Calculated properties

crystal, space group, case, method, density of states within about 0.4 eV of the Fermi level [states/eV per atom]
AuPd3La2P4, "C222, #21", "Te-on-P substitution (Te_P) (site 2 of 3), 1 in 12", r²SCAN+SOC, 0.360
MoNb4HfN6, "R3, #146", "W-on-Hf substitution (W_Hf), 1 in 4", PBEsol, 0.198
Ba2ZnGa4Ge3, P-4m2, -, HISS, 0.217
Ti6PdBi, Pm-3, "neutral Bi vacancy, 32-atom cell", r2SCAN, 1.151
Al3Cu3Ti2, "Pmmm, #47", -, r2SCAN, 0.686
Pd6Y2B, "P4/mmm, #123", "neutral Y monovacancy (V_Y), 36-atom cell", PBEsol, 0.283
TaNb2Mo3, Pmma, "neutral Ta-on-Nb antisite (next to 4 Mo and 4 Nb), 24-atom cell", HSEsol, 0.640
SiGe35C4, "R3m, #160", -, BEEF-vdW, 0.082